Fe1 K1 S1 Se1 in C2/m was studied in r²SCAN, where its mass per unit volume equals 3.16 g/cm^3, its decomposition energy (negative if stable) equals 11 meV/atom and its crystal binding energy relative to isolated atoms equals 3.72 eV/atom.
Within HSE, Ba1 O3 Po1 in P4/mbm is found to have a mass per unit volume of 7.77 g/cm^3 and a decomposition energy (negative if stable) of 18 meV/atom.